Calculated properties

In experiments on FePd3 (Pm-3m), the band gap is 0 eV (a metal, no gap). WC predicts that L12 FePd3 has a calculated bandgap of 0.00 eV.
PBE0 gives spinel ZnCr2S4 (Fd-3m) (-1% uniaxial strain along [001]) a calculated bandgap of 2.36 eV.
revPBE gives LiAuB2C2 (P-3m1) a calculated bandgap of 0.00 eV.
WC gives tetragonal ordered Ba0.8Sr0.2O (I4/mmm) a calculated bandgap of 1.93 eV.
hybrid DFT (HSE06) predicts that hexagonal CdSc2SnO6 (P-6m2) (at 9 gigapascals) has a calculated bandgap of 0.38 eV.
HSE06@PBE gives monoclinic Mg2CdHgTe4 (Cm) (-1% (010) biaxial strain) a calculated bandgap of 1.62 eV.
DFT (LDA) gives NiTe (P63/mmc) (on the lattice of TiTe) a calculated bandgap of 0.00 eV.
DFT (PBE) predicts that orthorhombic ZrTa2WC4 (Cmmm) ((010) in-plane biaxial strain of +3%, no out-of-plane cell relaxation) has a calculated bandgap of 0.00 eV.